Computed values

According to RPBE ΔSCF on r2SCAN+rVV10 geometries, a Cl atom (bonded to Al, and to Ta of the surface) of intact adsorbed AlMe2Cl on clean (100) facet of the cubic polymorph of TaN (distorted structure) (adsorbate coverage of 0.65 per nm²) (remark: its lab check passed, but had no case like this; the thin slab distorts; the surface is metastable, as it has a lower form; the slab is probably too thin, so it may be 0.4 eV off) has a Cl 2p3/2 core-level binding energy relative to E_F (calibrated against one experimental peak) of 200.22 eV.
According to HSE06 ΔSCF on r2SCAN+rVV10 geometries, a Cl atom (bonded to 3 F, and to O of the surface) of intact adsorbed ClF3 on clean anatase TiO₂(101) surface (adsorbate coverage of 0.86 per nm²) (remark: its lab check passed, but had no case like this; at best metastable, as a reacted form is lower; less sure, as electrons probably drifted into a level that the hole pulls down; functionals disagree widely) has a Cl 2p3/2 binding energy (referenced to the vacuum level of the adsorbate-free surface, calibrated to one measured line) of 210.25 eV.
According to r2SCAN ΔSCF on r2SCAN+rVV10 geometries, a Cl atom (bonded to P; one of 3 alike) of intact adsorbed PCl3 on clean C54 TiSi₂(001) surface (adsorbate coverage of 0.64 per nm²) (remark: its lab check passed, but had no case like this; the thin slab distorts; the surface is metastable, as it has a lower form; at best metastable, as a reacted form is lower) has a Cl 2p3/2 core-level binding energy relative to E_F (calibrated against one experimental peak) of 199.27 eV.
According to HSE06 ΔSCF on r2SCAN+rVV10 geometries, a Cl atom (in ClSb; bonded to Sb; accepting an H bond from O) of the adsorbed product of the step O-SbCl2* + H → O-SbCl* + HCl (earlier: SbCl3 binds at O-H and loses Cl as HCl) on α-cristobalite SiO₂(101) with 4.9 Q³ silanols/nm² (adsorbate coverage of 0.61 per nm²) (remark: its lab check passed, but had no case like this; the product may have lower forms; less sure, as electrons probably drifted into a level that the hole pulls down) has a Cl 2p3/2 binding energy (referenced to the vacuum level of the adsorbate-free surface, calibrated to one measured line) of 204.88 eV.
According to PBEsol ΔSCF on r2SCAN+rVV10 geometries, a surface Cl atom (bonded to Ge, and to Al of the adsorbate; 0.1 Å above the adsorbate-free surface's top heavy atom) beside reacted AlMe3 (split into C2H6AlCl (with Cl from the slab, on Cl) and CH3 (on Si)) on Si₀.₅Ge₀.₅(100)-2×1 with 1 ML of Cl (one on every dimer atom) (adsorbate coverage of 0.82 per nm²) (remark: its lab check passed, but had no case like this; one random arrangement of the alloy; other products may be lower) has a Cl 2p3/2 binding energy (referenced to the vacuum level of the adsorbate-free surface, calibrated to one measured line) of 204.84 eV.
At the r2SCAN ΔSCF on r2SCAN+rVV10 geometries level, a Cl atom (bonded to 2 Hf of the surface) of reacted AlCl3 (split into AlCl2 (on Hf and O) and Cl (on Hf)) on bare m-HfO₂(001) surface (adsorbate coverage of 0.95 per nm²) (remark: its lab check passed, but had no case like this; the surface is metastable, as it has a lower form; other products may be lower) shows a Cl 2p3/2 binding energy (referenced to the vacuum level of the adsorbate-free surface, calibrated to one measured line) of 204.85 eV.
According to PBEsol ΔSCF on r2SCAN+rVV10 geometries, a Cl atom (in ClF, which has no bond to the surface; bonded to F; accepting 2 H bonds from N) of reacted ClF3 (split into ClF2 (on Ti) and F (on Ti)) on NH-terminated TiN(111) (1 ML of NH on the sites of the next N layer) (adsorbate coverage of 1.08 per nm²) (remark: its lab check passed, but had no case like this; an idealized termination; other products may be lower; a charge-transfer final state, so the main line may lie higher) has a Cl 2p3/2 core-level binding energy relative to E_F (calibrated against one experimental peak) of 198.96 eV.
According to PBEsol ΔSCF on r2SCAN+rVV10 geometries, a Cl atom (in Cl3Zr; bonded to Zr) of reacted ZrCl4 (split into Cl3F2Zr (with F2 from the slab, on O and Zn) and Cl (on Zn)) on fluorinated ZnO(101̄0) (wurtzite) with F at 11.9 per nm² (adsorbate coverage of 0.75 per nm²) (remark: its lab check passed, but had no case like this; the surface is metastable, as it has a lower form; other products may be lower) has a Cl 2p3/2 binding energy (referenced to the vacuum level of the adsorbate-free surface, calibrated to one measured line) of 205.06 eV.
According to PBEsol ΔSCF on r2SCAN+rVV10 geometries, a Cl atom (bonded to Si and Co of the surface) of reacted WOCl4 (split into Cl2OW (on Co and Si), Cl (on Si) and Cl (on Co and Si)) on bare CoSi₂(111) slab whose topmost trilayer is Si–Co–Si (adsorbate coverage of 0.91 per nm²) (remark: its lab check passed, but had no case like this; other products may be lower) has a Cl 2p3/2 core-level binding energy relative to E_F (calibrated against one experimental peak) of 198.78 eV.
At the HSE06 ΔSCF on r2SCAN+rVV10 geometries level, a Cl atom (bonded to B; accepting 2 H bonds from N; one of 3 alike) of intact adsorbed BCl3 on β-Si3N4(10-10) with 4.5 NH2 and 4.5 NH per nm² (coverage 0.76 per nm²) (remark: its lab check passed, but had no case like this) shows a Cl 2p3/2 binding energy (referenced to the vacuum level of the adsorbate-free surface, calibrated to one measured line) of 203.61 eV.
At the PBEsol ΔSCF on r2SCAN+rVV10 geometries level, a Cl atom (bonded to Mo, and to Si of the surface) of intact adsorbed MoOCl4 on H/Si(100)-(2×1) (1 ML, one H per dimer atom) (adsorbate coverage of 0.85 per nm²) (remark: its lab check passed, but had no case like this; partly dissociated, with a bond stretched by over 18%; at best metastable, as a reacted form is lower; a bond of the surface opens) shows a Cl 2p3/2 binding energy (referenced to the vacuum level of the adsorbate-free surface, calibrated to one measured line) of 204.17 eV.
According to r2SCAN ΔSCF on r2SCAN+rVV10 geometries, a Cl atom (bonded to Si, and to Cu of the surface; one of 2 alike) of intact adsorbed SiCl3 on bare Cu(111) slab (adsorbate coverage of 1.14 per nm²) (remark: its lab check passed, but had no case like this) has a Cl 2p3/2 core-level binding energy relative to E_F (calibrated against one experimental peak) of 199.01 eV.
At the RPBE ΔSCF on r2SCAN+rVV10 geometries level, a Cl atom (bonded to 3 Co of the surface; one of 2 alike) of reacted AlMeCl2 (split into CH3Al (on Co) and 2 × Cl (on Co)) on bare Co(0001) slab (adsorbate coverage of 1.19 per nm²) (remark: its lab check passed, but had no case like this; other products may be lower) shows a Cl 2p3/2 core-level binding energy relative to E_F (calibrated against one experimental peak) of 198.76 eV.
At the r2SCAN ΔSCF on r2SCAN+rVV10 geometries level, a Cl atom (in Cl3Zr; bonded to Zr, and to La of the surface; accepting 2 H bonds from O; one of 2 alike) of the adsorbed product of the step O-H* + ZrCl4 → O-ZrCl3* + HCl on hydroxyl-covered hexagonal La₂O₃(0001) bearing 10.0 OH groups per square nanometer (adsorbate coverage of 0.83 per nm²) (remark: its lab check passed, but had no case like this; one of several forms of this termination; the surface is metastable, as it has a lower form; the product may have lower forms; a little less sure, as it converged slowly) shows a Cl 2p3/2 binding energy (referenced to the vacuum level of the adsorbate-free surface, calibrated to one measured line) of 202.25 eV.
According to HSE06 ΔSCF on r2SCAN+rVV10 geometries, a Cl atom (bonded to Sn; one of 2 alike) of intact adsorbed SnCl4 on bare α-Al₂O₃ (0001) substrate (adsorbate coverage of 0.73 per nm²) (remark: its lab check passed, but had no case like this; partly dissociated, with a bond stretched by over 18%; at best metastable, as a reacted form is lower) has a Cl 2p3/2 binding energy (referenced to the vacuum level of the adsorbate-free surface, calibrated to one measured line) of 203.09 eV.
According to RPBE ΔSCF on r2SCAN+rVV10 geometries, a Cl atom (in Cl4W; bonded to W, and to W of the surface; one of 3 alike) of reacted WCl6 (split into Cl4W (on W) and 2 × Cl (on W)) on bare W(110) slab (adsorbate coverage of 0.88 per nm²) (remark: its lab check passed, but had no case like this; other products may be lower) has a Cl 2p3/2 core-level binding energy relative to E_F (calibrated against one experimental peak) of 199.07 eV.
According to PBEsol ΔSCF on r2SCAN+rVV10 geometries, a Cl atom (bonded to Ta) of intact adsorbed TaCl5 on bare (101̄0) face of AlN (adsorbate coverage of 1.08 per nm²) (remark: its lab check passed, but had no case like this; partly dissociated, with a bond stretched by over 18%; at best metastable, as a reacted form is lower) has a Cl 2p3/2 binding energy (referenced to the vacuum level of the adsorbate-free surface, calibrated to one measured line) of 203.30 eV.
According to r2SCAN ΔSCF on r2SCAN+rVV10 geometries, a Cl atom (in Cl3Si; bonded to Si) of the adsorbed product of the step SiCl3* → SiCl2* + Cl* (earlier: Si2Cl6 dissociates at its bond to SiCl3; SiCl3 = trichlorosilyl) on bare m-ZrO₂(1̄11) surface (adsorbate coverage of 0.75 per nm²) (remark: its lab check passed, but had no case like this; the product may have lower forms) has a Cl 2p3/2 binding energy (referenced to the vacuum level of the adsorbate-free surface, calibrated to one measured line) of 203.82 eV.
At the r2SCAN ΔSCF on r2SCAN+rVV10 geometries level, a Cl atom (in Cl3Hf; bonded to Hf, and to 3 Ta of the surface; one of 2 alike) of the adsorbed product of the step HfCl4 → HfCl3* + Cl* on bare Ta(110) slab (adsorbate coverage of 0.81 per nm²) (remark: its lab check passed, but had no case like this; the product may have lower forms) shows a Cl 2p3/2 core-level binding energy relative to E_F (calibrated against one experimental peak) of 200.29 eV.
According to r2SCAN ΔSCF on r2SCAN+rVV10 geometries, a Cl atom (in Cl3Si; bonded to Si, and to Ru of the surface; one of 4 alike) of the adsorbed product of the step Si2Cl6 → SiCl3* + SiCl3* (SiCl3 = trichlorosilyl) on Ru(0001) with one hcp-bound O atom per four top-layer Ru atoms (2×2 periodicity) (adsorbate coverage of 0.99 per nm²) (remark: its lab check passed, but had no case like this; the product may have lower forms) has a Cl 2p3/2 core-level binding energy relative to E_F (calibrated against one experimental peak) of 199.43 eV.
According to r2SCAN ΔSCF on r2SCAN+rVV10 geometries, a Cl atom (in ClF; bonded to F, and to O of the surface) of reacted ClF3 (split into ClF2 (on In and O) and F (on In)) on bare (111) surface of cubic bixbyite In₂O₃ (adsorbate coverage of 0.56 per nm²) (remark: its lab check passed, but had no case like this; other products may be lower; less sure, as electrons probably drifted into a level that the hole pulls down) has a Cl 2p3/2 binding energy (referenced to the vacuum level of the adsorbate-free surface, calibrated to one measured line) of 208.97 eV.
At the r2SCAN ΔSCF on r2SCAN+rVV10 geometries level, a Cl atom (in Cl3Ti; bonded to Ti; one of 2 alike) of the adsorbed product of the step O-H* + TiCl4 → O-TiCl3* + HCl on hydroxyl-covered β-Ga₂O₃(010) slab with 5.8 terminal and 5.8 bridging OH per nm² of surface (adsorbate coverage of 0.73 per nm²) (remark: its lab check passed, but had no case like this; the product may have lower forms) shows a Cl 2p3/2 binding energy (referenced to the vacuum level of the adsorbate-free surface, calibrated to one measured line) of 203.56 eV.
According to PBEsol ΔSCF on HSE06 geometries, an added Cl atom (bonded to 3 In at 2.57 to 2.67 Å; 1.5 Å into the amorphous InGaZnO4 from the interface) at an O vacancy with added Cl (charge +1; 1.5 Å into the amorphous InGaZnO4 from the interface) in a stack of amorphous SiO2 on amorphous InGaZnO4 (remark: atoms' shifts narrowly missed their lab check; one small model of the interface) has a Cl 2p3/2 core-level binding energy referenced to the a-InGaZnO₄ VBM (calibrated against one experimental line) of 198.61 eV.
At the r2SCAN ΔSCF on r2SCAN+rVV10 geometries level, a Cl atom (bonded to Hf; one of 2 alike) of intact adsorbed HfCl4 on GaN(101̄0) with 1 ML of NH₂ on Ga and 1 ML of H on N (1 ML = one per top-layer atom of that element) (adsorbate coverage of 1.01 per nm²) (remark: its lab check passed, but had no case like this) shows a Cl 2p3/2 binding energy (referenced to the vacuum level of the adsorbate-free surface, calibrated to one measured line) of 202.50 eV.